First-principles data

compound & space group & theory & remark & ΔHf [eV per atom] \\
\hline
hexagonal Mg4IrPtIn2 & #187 & PET-OMAD-S (machine-learned potential) & - & -0.4 \\
monoclinic Y4Ag4Se3STe4 & #8 & MACE-MPA-0 (machine-learned potential) & - & -1.1 \\
tetragonal SrRuAgP & #129 & LDA & doubtful: it includes the strain energy of another functional's geometry & -0.6 \\
triclinic VS2N3Cl2 & #2 & PET-OMat-S+D3(BJ) (machine-learned potential) & - & -0.4 \\
hexagonal SrPtZn & #187 & r2SCAN & - & -0.8 \\
rhombohedral Co3AgCu3 & #160 & r2SCAN & - & 0.1 \\
La4Te3S & R-3m & PET-OMat-S (machine-learned potential) & - & -1.7 \\
Hf4TiN5 & I4/m & vdW-DF3-opt2 & doubtful: it includes the strain energy of another functional's geometry & -2.0 \\
Pd5Cu5B2 & F-43m & rMS-RPBEl & doubtful: it includes the strain energy of another functional's geometry & -0.2 \\
trigonal Ni2AuSn2 & #156 & PBEsol & - & -0.2 \\
orthorhombic Hg3STe2 & #36 & PBEsol & - & -0.2 \\
tetragonal NiCu2Al & #119 & MS-PBEl & doubtful: it includes the strain energy of another functional's geometry & -0.3 \\
rhombohedral Au3AgSn3 & #148 & PBEsol & - & -0.1 \\
tetragonal Ca4La2As3O2 & #139 & SevenNet-0 (machine-learned potential) & - & -2.0 \\
monoclinic ZrNbSn2Te7Se & #6 & BEEF-vdW & doubtful: it includes the strain energy of another functional's geometry & -0.4 \\
cubic MgScRhZn & #216 & LDA & doubtful: it includes the strain energy of another functional's geometry & -0.5 \\